DFT results

In-Ga-Zn oxide (amorphous, 5:1:3 metal atomic ratio), In atom (bonded to 5 O; 2.64 Å from the defect) at an O vacancy holding two H (charge +2; as one H on metal and a hydroxyl; the missing O was bonded to 2 In and 2 Zn; nearest metals In at 1.9 Å, Zn at 2.1 Å, Zn at 2.2 Å, In at 2.6 Å and Zn at 3.7 Å)
functional: HSE06 on r2SCAN geometries
remark: such values missed their lab check, which had only other elements; a learned potential made the glass
¹¹⁵In NQCC (C_Q): 213 MHz

rutile TiO2 with 4 interstitial H and 1 Ti vacancy in 16 formula units, lowest-energy configuration found, relaxed to zero stress, space group P1, ideal rutile axes with a ≤ b, single domain at 0 K and constant strain
functional: LDA
remark: the same calculation in r2SCAN+rVV10 missed its lab check; the rutile cell can't hold a distortion that may lower it; the cell is polar, so this may be a frozen ferroelectric's response; undoped rutile TiO2 comes out much too soft
dielectric constant along c between fields of ±1 MV/cm: 176
ΔPc at 1 MV/cm (E ∥ c, stiffer sense): 15.13 μC/cm2
stored energy per unit volume at 1 MV/cm applied along c in the stiffer sense: 7.05 J/cm³
field-induced polarization at 1 MV/cm along c (softer field polarity): 15.79 μC/cm2
stored energy density at 1 MV/cm along c (softer field polarity): 7.45 J/cm³

perovskite-type NaTaO3, biaxially strained (110) film, ε = 0%, space group P-1, pseudo-cubic frame with a ≤ b
functional: LDA
remark: not checked against measurements
a-axis length: 3.844 Å
b-axis lattice constant: 3.851 Å
lattice constant c: 3.847 Å
volume per formula unit: 56.94 Å3
mean bridging-anion bond angle between neighbouring octahedra: 155.0 degrees
maximum lattice angle deviation from 90°: 0.4 degrees

Si(111), with one OH on each top Si atom, reaction O-H* + InMe3 → O-InMe2* + CH4 (first ligand exchange), 1.15 nm² cell
functional: transition-state theory on rev-vdW-DF2//r2SCAN+rVV10
remark: r2SCAN+rVV10 missed its lab check on barriers
log10 reaction rate (s⁻¹ per free site, from the gas, 1 Torr, 100 °C): 1.4
log10 reaction rate (s⁻¹ per free site, from the gas, 1 Torr, 200 °C): 0.9
log10 reaction rate (s⁻¹ per free site, from the gas, 1 Torr, 300 °C): 0.6
log10 reaction rate (s⁻¹ per free site, from the gas, 1 Torr, 400 °C): 0.4
log10 of the rate constant (s⁻¹) for reaction from the adsorbed state at 100 °C: 5.9
log10 of the rate constant (s⁻¹) for reaction from the adsorbed state at 200 °C: 7.3